Calculated properties

According to PBEsol+DMFT, NbCoNi₂Al₄ [P4/mmm, #123] has a largest lasting magnetic moment of any d shell in the paramagnetic regime of 0.530 μB, a highest instantaneous on-site magnetic moment of the d electrons of 1.725 μB and a quasiparticle mass enhancement factor m*/mb of 1.558.
According to PBEsol+DMFT, CoAu7Si2 [I4/mmm] has a largest lasting magnetic moment of any d shell in the paramagnetic regime of 1.927 μB and a highest instantaneous on-site magnetic moment of the d electrons of 1.988 μB.
According to PBEsol+DMFT, pyrolusite (MnO₂) has a largest lasting magnetic moment of any d shell in the paramagnetic regime of 2.903 μB and a highest instantaneous on-site magnetic moment of the d electrons of 3.106 μB.
According to PBEsol+DMFT, MnFe₂PtPd₂ [P2/m, #10] (remark: not the ground state) has a largest lasting magnetic moment of any d shell in the paramagnetic regime of 3.821 μB and a highest instantaneous on-site magnetic moment of the d electrons of 3.936 μB.
According to PBEsol+DMFT, MgAg2MnO4 [P2/m] (-0.75% biaxial strain in the (001) plane) has a largest lasting magnetic moment of any d shell in the paramagnetic regime of 2.982 μB and a highest instantaneous on-site magnetic moment of the d electrons of 3.176 μB.
At the PBEsol+DMFT level, FePt₆Pd [Pmm2, #25] shows a largest lasting magnetic moment of any d shell in the paramagnetic regime of 2.938 μB and a highest instantaneous on-site magnetic moment of the d electrons of 3.065 μB.
At the PBEsol+DMFT level, NbCr₄Al₃ [P4/mmm, #123] shows a largest lasting magnetic moment of any d shell in the paramagnetic regime of 2.871 μB and a highest instantaneous on-site magnetic moment of the d electrons of 3.262 μB.
At the PBEsol+DMFT level, Fe₆PtNi [Fm3̄m, #225] ((110) plane strained biaxially by +0.75%) shows a largest lasting magnetic moment of any d shell in the paramagnetic regime of 1.808 μB, a highest instantaneous on-site magnetic moment of the d electrons of 2.399 μB and a quasiparticle mass enhancement factor m*/mb of 4.126.
According to PBEsol+DMFT, VTl₂F₄ [I4/mmm, #139] ((110) plane strained biaxially by -3%) has a largest lasting magnetic moment of any d shell in the paramagnetic regime of 2.956 μB and a highest instantaneous on-site magnetic moment of the d electrons of 2.997 μB.
According to PBEsol+DMFT, Rh₄Fe [R3̄m, #166] has a largest lasting magnetic moment of any d shell in the paramagnetic regime of 2.200 μB and a highest instantaneous on-site magnetic moment of the d electrons of 2.643 μB.
According to PBEsol+DMFT, TaNbGe [P6̄2m, #189] has a largest lasting magnetic moment of any d shell in the paramagnetic regime of 0.194 μB, a highest instantaneous on-site magnetic moment of the d electrons of 1.730 μB and a quasiparticle mass enhancement factor m*/mb of 1.096.
According to PBEsol+DMFT, TiV₃C₂N₂ [P6̄m2, #187] has a largest lasting magnetic moment of any d shell in the paramagnetic regime of 0.414 μB, a highest instantaneous on-site magnetic moment of the d electrons of 1.752 μB and a quasiparticle mass enhancement factor m*/mb of 1.399.
At the PBEsol+DMFT level, TiAlB₄ [P6/mmm, #191] ((112̄0) plane strained biaxially by +1.5%) shows a largest lasting magnetic moment of any d shell in the paramagnetic regime of 0.025 μB, a highest instantaneous on-site magnetic moment of the d electrons of 1.555 μB and a quasiparticle mass enhancement factor m*/mb of 1.067.
According to PBEsol+DMFT, Mn5Fe2Co3 [P4/mmm] (-1% biaxial strain in the (100) plane) has a largest lasting magnetic moment of any d shell in the paramagnetic regime of 3.033 μB and a highest instantaneous on-site magnetic moment of the d electrons of 3.318 μB.
At the PBEsol+DMFT level, CoPtPdNi₅ [P4/mmm, #123] (under uniaxial strain of -1% in the [110] direction) shows a largest lasting magnetic moment of any d shell in the paramagnetic regime of 1.551 μB and a highest instantaneous on-site magnetic moment of the d electrons of 1.852 μB.
According to PBEsol+DMFT, V5Se4 [I4/m] (at 8 GPa) has a largest lasting magnetic moment of any d shell in the paramagnetic regime of 0.294 μB, a highest instantaneous on-site magnetic moment of the d electrons of 1.887 μB and a quasiparticle mass enhancement factor m*/mb of 1.345.